Simulation summary

dielectric-dependent PBE0 predicts that amorphous ScYO3 on monolayer WSe2 (remark: a learned potential made the glass; this method failed its lab check) has a theoretical insulator gap of 5.879 eV.
r2SCAN gives N in place of Si at the interface of NiSi(010) on Si(001) (1.69×10¹⁴ per cm²) (remark: another sort of site lies lower; a nearly equal site gives another shift; a lone dopant may differ; an idealized interface; this method failed its lab check) an electron barrier of 0.62 eV and a hole barrier of 0.16 eV.
r²SCAN+rVV10 with HSE06 band edges gives Ag2SiO3(001) contacted by TaC(100) (remark: this method failed a lab check: a barrier's change between two metals on one substrate) an electron barrier of 0.24 eV and a hole barrier of 1.77 eV.
r²SCAN+rVV10 with HSE06 band edges predicts that the 2D heterostructure PtTeSe/MoTe2 (remark: this method failed a lab check: barrier for holes) has a hole barrier from the lower sheet into the upper of 0.321 eV.
r²SCAN+rVV10 with HSE06 band edges gives Pm-3m LaAlO3(110) on Pnma SrTa2O6(001) a valence offset (film less substrate) of 0.66 eV and a conduction offset (film less substrate) of 0.73 eV.
r²SCAN+rVV10 with HSE06 band edges gives Ge(100) contacted by CoSi(100) (remark: this method failed a lab check: a barrier's change between two metals on one substrate) an electron barrier of 0.71 eV and a hole barrier of -0.04 eV.
r²SCAN+rVV10 with HSE06 band edges gives monolayer GeS on TiN(110) (remark: the sheet didn't stay whole; this method failed a lab check: a barrier's change between two contacts, against spectra) an electron barrier of 1.409 eV and a hole barrier of 0.99 eV.
r²SCAN+rVV10 with HSE06 band edges predicts that SrMg2Sb2(0001) contacted by YbPd(111) (remark: this method failed a lab check: a barrier's change between two metals on one substrate) has an electron barrier of 0.66 eV and a hole barrier of 0.64 eV.
r²SCAN+rVV10 with HSE06 band edges predicts that In(101) in contact with B-type pentoxide-structured Ta2O5(111) has an electron barrier of 0.74 eV.
HSE06 + spin-orbit coupling gives the AlxGa1−xAs (x = 0.6875)/AlAs interface on In0.25Al0.75P(001) an electron barrier from the first layer into the second of -0.173 eV, a hole barrier from the first layer into the second of 0.195 eV, a theoretical first layer's gap of 1.822 eV and a theoretical second layer's gap of 1.843 eV.
r²SCAN+rVV10 predicts that Ir(001) in contact with thortveitite-structured Y2Si2O7(110) (remark: this method failed a lab check: a work of adhesion's change between two substrates) has a work of separation of 1.56 J/m², a work of adhesion (at most twice the metal's surface energy) of 1.56 J/m² and a contact angle of 124 degrees.
r2SCAN gives the Au5Sn/β-Ga2O3(-201) contact an interface energy of 0.72 J/m².